formula	symmetry	theory	result
Mg3Pd2AuIn3	No. 189	r2SCAN	imaginary part of the interband dielectric function at 3 eV 11; imaginary part of the interband dielectric function at 5 eV 4.9
TiPd4Zn3	No. 51	r2SCAN	imaginary part of the interband dielectric function at 0.5 eV 68; imaginary part of the interband dielectric function at 0.75 eV 56; imaginary part of the interband dielectric function at 1 eV 47; imaginary part of the interband dielectric function at 1.25 eV 28; imaginary part of the interband dielectric function at 1.5 eV 22; imaginary part of the interband dielectric function at 2 eV 24
CaMgZn10	No. 47	r2SCAN	imaginary part of the interband dielectric function at 0.5 eV 124; imaginary part of the interband dielectric function at 0.75 eV 56; imaginary part of the interband dielectric function at 1 eV 37; imaginary part of the interband dielectric function at 1.25 eV 29; imaginary part of the interband dielectric function at 1.5 eV 28; imaginary part of the interband dielectric function at 2 eV 23
ScZr3Al2	Pnma	r2SCAN	imaginary part of the interband dielectric function at 0.5 eV 71; imaginary part of the interband dielectric function at 0.75 eV 52; imaginary part of the interband dielectric function at 1 eV 40; imaginary part of the interband dielectric function at 1.25 eV 33; imaginary part of the interband dielectric function at 1.5 eV 30; imaginary part of the interband dielectric function at 2 eV 23
V6MoAl	No. 200	r2SCAN	imaginary part of the interband dielectric function at 3 eV 20; imaginary part of the interband dielectric function at 5 eV 11
FePt3	No. 139	r2SCAN	imaginary part of the interband dielectric function at 3 eV 17; imaginary part of the interband dielectric function at 5 eV 5.6
Ba2Pt2Al	No. 166	r2SCAN+rVV10	imaginary part of the interband dielectric function at 0.5 eV 39; imaginary part of the interband dielectric function at 0.75 eV 31; imaginary part of the interband dielectric function at 1 eV 23; imaginary part of the interband dielectric function at 1.25 eV 20; imaginary part of the interband dielectric function at 1.5 eV 15; imaginary part of the interband dielectric function at 2 eV 9.3
Sr2ZnReO6	No. 87	r2SCAN	imaginary part of the interband dielectric function at 3 eV 1.6; imaginary part of the interband dielectric function at 5 eV 3.8